First-principles data

GGA-PBEsol predicts that Cu5O8 (space group F-43m) has a density of states within about 0.4 eV of the Fermi level of 0.754 states/eV per atom, a spin polarisation near the Fermi level of 45.79 % and a largest spin moment on one atom of 0.534 μB.

GGA-PBEsol predicts that AgInTe2 (space group Amm2) has a density of states within about 0.4 eV of the Fermi level of 0.202 states/eV per atom and an energy relative to the I-42d order of 57.36 meV/atom.